{"formula": "Cu₃In", "sg": "Pm3̄m, #221", "xc": "HSE", "calculated band gap E_g [eV]": 0.00}
{"formula": "FeMnNi₄Si₂", "sg": "P4/mmm, #123", "xc": "vdW-DF-cx", "calculated band gap E_g [eV]": 0.00}
{"formula": "GeSi₃Sr₄", "sg": "Pmm2, #25", "xc": "r²SCAN", "calculated band gap E_g [eV]": 0.00}
{"formula": "ScIr2Ge", "sg": "I4/mmm", "xc": "BEEF-vdW", "calculated band gap E_g [eV]": 0.00}
{"formula": "tantalum(IV) sulfide", "sg": "R3̄m, #166", "xc": "r2SCAN+rVV10", "calculated band gap E_g [eV]": 0.00}
{"formula": "Al₂Ga₂SSe₃Te₂", "sg": "Pm, #6", "case": "superlattice with a 2 + 2 repeat", "xc": "GGA-PBEsol", "calculated band gap E_g [eV]": 1.80}
{"formula": "Cd₃Mg₃S₂Te₄", "sg": "Cm, #8", "xc": "r²SCAN", "calculated band gap E_g [eV]": 1.66}
{"formula": "BrClH₂O₂PbSr", "sg": "P3m1, #156", "case": "superlattice with a 1 + 1 repeat", "xc": "DD-RSH-CAM", "calculated band gap E_g [eV]": 5.41}
{"formula": "Cu3Au-type Ir₃Ti", "xc": "vdW-DF-C09", "calculated band gap E_g [eV]": 0.00}
{"formula": "As₂Mg₂Zn", "sg": "P3m1, #156", "xc": "EV93", "calculated band gap E_g [eV]": 0.67}
{"formula": "AlLa₄Zn₂", "sg": "R3̄m, #166", "xc": "HSE", "calculated band gap E_g [eV]": 0.00}
{"formula": "AlCd₂HfPd₄", "sg": "P4/nmm, #129", "case": "superlattice with a 2 + 2 repeat", "xc": "MS-B86bl", "calculated band gap E_g [eV]": 0.00}
{"formula": "GaInP₂", "sg": "P4̄2₁m, #113", "case": "superlattice with a 2 + 2 repeat", "xc": "mBJ", "calculated band gap E_g [eV]": 2.10, "experiment": "GaInP2 (phase not stated): band gap 1.8 eV"}
{"formula": "HfTe₄Ti", "sg": "C2/m, #12", "xc": "HSE06+D3(BJ)", "calculated band gap E_g [eV]": 0.00}
{"formula": "Ir2Co3Ni3", "sg": "Pmn21", "case": "2 + 2 superlattice", "xc": "HSE12s", "calculated band gap E_g [eV]": 0.00}
{"formula": "Sr2Ca4SeTe5", "sg": "C2/m", "xc": "GLLB-SC", "calculated band gap E_g [eV]": 3.27}